Computed values

## H atom transfer from adsorbed CH3CH(CH3)NH to the Al-terminated Ni2Al3(10-11) surface, leaving CH3CH(CH3)N*
rev-vdW-DF2 results
TS N···H distance (bond cleavage): 1.51 Å
magnitude of the TS imaginary frequency with the slab atoms held fixed: 1273 cm-1
net adsorbate charge at the transition state from Bader analysis: -1.92 e
ZPVE correction to the forward barrier height: -0.22 eV

## surface reaction NH_ad → H_ad + N_ad on Mo(321) in the presence of 14.4 coadsorbed NH per nm², periodic surface cell of 1.11 square nanometres
rev-vdW-DF2 results
remark: the layer rearranges into a higher form than its reference, and a lower one may exist; the search may have missed a lower arrangement of the layer
TS N···H distance (bond cleavage): 1.44 Å
magnitude of the TS imaginary frequency with the slab atoms held fixed: 1347 cm-1
net adsorbate charge at the transition state from Bader analysis: -1.18 e
ZPVE correction to the forward barrier height: -0.14 eV